Y2CuGaGe2 [Pmm2] was studied in r²SCAN, where its intraband plasma frequency equals 3.75 eV, its RMS Fermi velocity equals 5.30 ×10⁵ m/s, its resistivity–mean free path product (ρλ) equals 19.8 ×10⁻¹⁶ Ω m², its minimum plasma energy ħω_p equals 3.54 eV, its largest intraband plasma frequency equals 4.08 eV and its ρ × λ (best axis) equals 16.7 ×10⁻¹⁶ Ω m².
YRh2In5 [Immm] was studied in r²SCAN, where its intraband plasma frequency equals 4.24 eV, its RMS Fermi velocity equals 6.39 ×10⁵ m/s, its resistivity–mean free path product (ρλ) equals 18.4 ×10⁻¹⁶ Ω m², its minimum plasma energy ħω_p equals 3.78 eV, its largest intraband plasma frequency equals 4.84 eV and its ρ × λ (best axis) equals 13.4 ×10⁻¹⁶ Ω m².
Within r²SCAN, Ca2Ir3AuGe4 [P-4m2] is found to have an intraband plasma frequency of 3.88 eV, an RMS Fermi velocity of 4.40 ×10⁵ m/s, a resistivity–mean free path product (ρλ) of 15.1 ×10⁻¹⁶ Ω m², a minimum plasma energy ħω_p of 2.44 eV, a largest intraband plasma frequency of 4.43 eV and a ρ × λ (best axis) of 11.8 ×10⁻¹⁶ Ω m².
Within r²SCAN, Mo2RuPd [I4/mmm] is found to have an intraband plasma frequency of 6.95 eV, an RMS Fermi velocity of 7.36 ×10⁵ m/s, a resistivity–mean free path product (ρλ) of 7.83 ×10⁻¹⁶ Ω m², a minimum plasma energy ħω_p of 6.08 eV, a largest intraband plasma frequency of 7.35 eV and a ρ × λ (best axis) of 6.94 ×10⁻¹⁶ Ω m².
Within r²SCAN, L10 PdZn is found to have an intraband plasma frequency of 7.46 eV, an RMS Fermi velocity of 10.2 ×10⁵ m/s, a resistivity–mean free path product (ρλ) of 9.29 ×10⁻¹⁶ Ω m², a minimum plasma energy ħω_p of 6.37 eV, a largest intraband plasma frequency of 7.95 eV and a ρ × λ (best axis) of 7.97 ×10⁻¹⁶ Ω m².
Within r²SCAN, Zr2Pt3CuSi4 [P-4m2] is found to have an intraband plasma frequency of 3.24 eV, an RMS Fermi velocity of 4.63 ×10⁵ m/s, a resistivity–mean free path product (ρλ) of 23.0 ×10⁻¹⁶ Ω m², a minimum plasma energy ħω_p of 1.94 eV, a largest intraband plasma frequency of 3.72 eV and a ρ × λ (best axis) of 17.9 ×10⁻¹⁶ Ω m².
Zr2Ni2Bi [P4/mbm] was studied in r²SCAN, where its intraband plasma frequency equals 3.15 eV, its RMS Fermi velocity equals 4.17 ×10⁵ m/s, its resistivity–mean free path product (ρλ) equals 22.5 ×10⁻¹⁶ Ω m², its minimum plasma energy ħω_p equals 2.41 eV, its largest intraband plasma frequency equals 4.25 eV and its ρ × λ (best axis) equals 13.0 ×10⁻¹⁶ Ω m².
Within r²SCAN, LaScPd4 [Cmcm] is found to have an intraband plasma frequency of 2.69 eV, an RMS Fermi velocity of 3.75 ×10⁵ m/s, a resistivity–mean free path product (ρλ) of 29.5 ×10⁻¹⁶ Ω m², a minimum plasma energy ħω_p of 2.48 eV, a largest intraband plasma frequency of 2.94 eV and a ρ × λ (best axis) of 22.6 ×10⁻¹⁶ Ω m².
Within r²SCAN, La6MgGe2 [Immm] is found to have an intraband plasma frequency of 1.51 eV, an RMS Fermi velocity of 1.90 ×10⁵ m/s, a resistivity–mean free path product (ρλ) of 45.4 ×10⁻¹⁶ Ω m², a minimum plasma energy ħω_p of 1.35 eV, a largest intraband plasma frequency of 1.74 eV and a ρ × λ (best axis) of 35.9 ×10⁻¹⁶ Ω m².
Within r²SCAN+rVV10, La3OsCl3 [P21/m] is found to have an intraband plasma frequency of 0.63 eV, an RMS Fermi velocity of 2.27 ×10⁵ m/s, a resistivity–mean free path product (ρλ) of 310 ×10⁻¹⁶ Ω m², a minimum plasma energy ħω_p of 0.22 eV, a largest intraband plasma frequency of 1.03 eV and a ρ × λ (best axis) of 123 ×10⁻¹⁶ Ω m².
Within r²SCAN, Ca2NiPd3Ge4 [P-4m2] is found to have an intraband plasma frequency of 5.19 eV, an RMS Fermi velocity of 6.43 ×10⁵ m/s, a resistivity–mean free path product (ρλ) of 12.0 ×10⁻¹⁶ Ω m², a minimum plasma energy ħω_p of 3.25 eV, a largest intraband plasma frequency of 5.93 eV and a ρ × λ (best axis) of 9.02 ×10⁻¹⁶ Ω m².
Within r²SCAN, Y4PtIn3 [P4/mmm] is found to have an intraband plasma frequency of 3.95 eV, an RMS Fermi velocity of 5.40 ×10⁵ m/s, a resistivity–mean free path product (ρλ) of 18.4 ×10⁻¹⁶ Ω m², a minimum plasma energy ħω_p of 3.16 eV, a largest intraband plasma frequency of 4.29 eV and a ρ × λ (best axis) of 16.1 ×10⁻¹⁶ Ω m².
SrPt2ZnGa2 [P-3m1] was studied in r²SCAN, where its intraband plasma frequency equals 6.31 eV, its RMS Fermi velocity equals 9.10 ×10⁵ m/s, its resistivity–mean free path product (ρλ) equals 12.1 ×10⁻¹⁶ Ω m², its minimum plasma energy ħω_p equals 2.67 eV, its largest intraband plasma frequency equals 7.49 eV and its ρ × λ (best axis) equals 8.86 ×10⁻¹⁶ Ω m².
Within r²SCAN, CaCo2B2 [I4/mmm] is found to have an intraband plasma frequency of 2.03 eV, an RMS Fermi velocity of 3.73 ×10⁵ m/s, a resistivity–mean free path product (ρλ) of 46.6 ×10⁻¹⁶ Ω m², a minimum plasma energy ħω_p of 1.63 eV, a largest intraband plasma frequency of 2.20 eV and a ρ × λ (best axis) of 40.6 ×10⁻¹⁶ Ω m².
α-Hf was studied in r²SCAN, where its intraband plasma frequency equals 4.20 eV, its RMS Fermi velocity equals 4.99 ×10⁵ m/s, its resistivity–mean free path product (ρλ) equals 14.5 ×10⁻¹⁶ Ω m², its minimum plasma energy ħω_p equals 4.16 eV, its largest intraband plasma frequency equals 4.22 eV and its ρ × λ (best axis) equals 13.8 ×10⁻¹⁶ Ω m².
Ni5PdTe12 [C2/m] was studied in r²SCAN+rVV10, where its intraband plasma frequency equals 3.12 eV, its RMS Fermi velocity equals 4.47 ×10⁵ m/s, its resistivity–mean free path product (ρλ) equals 24.6 ×10⁻¹⁶ Ω m², its minimum plasma energy ħω_p equals 2.91 eV, its largest intraband plasma frequency equals 3.28 eV and its ρ × λ (best axis) equals 22.7 ×10⁻¹⁶ Ω m².
TaNi7P2 [I4/mmm] was studied in r²SCAN, where its intraband plasma frequency equals 3.38 eV, its RMS Fermi velocity equals 2.52 ×10⁵ m/s, its resistivity–mean free path product (ρλ) equals 13.6 ×10⁻¹⁶ Ω m², its minimum plasma energy ħω_p equals 2.31 eV, its largest intraband plasma frequency equals 3.81 eV and its ρ × λ (best axis) equals 10.7 ×10⁻¹⁶ Ω m².
CaYPt2 [Amm2] was studied in r²SCAN, where its intraband plasma frequency equals 4.26 eV, its RMS Fermi velocity equals 6.05 ×10⁵ m/s, its resistivity–mean free path product (ρλ) equals 17.5 ×10⁻¹⁶ Ω m², its minimum plasma energy ħω_p equals 3.36 eV, its largest intraband plasma frequency equals 5.07 eV and its ρ × λ (best axis) equals 13.0 ×10⁻¹⁶ Ω m².
La6GaSn [P4/mmm] was studied in r²SCAN, where its intraband plasma frequency equals 3.63 eV, its RMS Fermi velocity equals 3.67 ×10⁵ m/s, its resistivity–mean free path product (ρλ) equals 14.8 ×10⁻¹⁶ Ω m² and its spin polarisation of the current equals 1 %.
Zr10Ga6C [P-31m] was studied in r²SCAN, where its intraband plasma frequency equals 2.33 eV, its RMS Fermi velocity equals 2.33 ×10⁵ m/s, its resistivity–mean free path product (ρλ) equals 24.1 ×10⁻¹⁶ Ω m², its minimum plasma energy ħω_p equals 1.68 eV, its largest intraband plasma frequency equals 3.26 eV and its ρ × λ (best axis) equals 12.8 ×10⁻¹⁶ Ω m².
Zr4IrAg [P4/mmm] was studied in r²SCAN, where its intraband plasma frequency equals 3.42 eV, its RMS Fermi velocity equals 3.78 ×10⁵ m/s, its resistivity–mean free path product (ρλ) equals 17.3 ×10⁻¹⁶ Ω m², its minimum plasma energy ħω_p equals 2.24 eV, its largest intraband plasma frequency equals 3.88 eV and its ρ × λ (best axis) equals 13.6 ×10⁻¹⁶ Ω m².
Within r²SCAN+rVV10, Y5Sb4Te [I4/mmm] is found to have an intraband plasma frequency of 3.04 eV, an RMS Fermi velocity of 7.27 ×10⁵ m/s, a resistivity–mean free path product (ρλ) of 39.2 ×10⁻¹⁶ Ω m², a minimum plasma energy ħω_p of 2.51 eV, a largest intraband plasma frequency of 3.27 eV and a ρ × λ (best axis) of 34.0 ×10⁻¹⁶ Ω m².
CeTc4P2 [Cmmm] was studied in r²SCAN, where its intraband plasma frequency equals 1.85 eV, its RMS Fermi velocity equals 1.45 ×10⁵ m/s, its resistivity–mean free path product (ρλ) equals 28.2 ×10⁻¹⁶ Ω m², its minimum plasma energy ħω_p equals 1.18 eV, its largest intraband plasma frequency equals 2.11 eV and its ρ × λ (best axis) equals 22.6 ×10⁻¹⁶ Ω m².
Y2Pt2Al [Immm] was studied in r²SCAN, where its intraband plasma frequency equals 4.24 eV, its RMS Fermi velocity equals 5.07 ×10⁵ m/s, its resistivity–mean free path product (ρλ) equals 15.6 ×10⁻¹⁶ Ω m², its minimum plasma energy ħω_p equals 2.55 eV, its largest intraband plasma frequency equals 5.63 eV and its ρ × λ (best axis) equals 10.4 ×10⁻¹⁶ Ω m².